According to revPBE+D3(BJ), AuCuInSn [P3m1, No. 156] (remark: doubtful: it includes the strain energy of another functional's geometry) has an energy relative to the composition-weighted average of AuCuSn2 and AuCuIn2 in their P-3m1 forms of -17.21 meV atom⁻¹.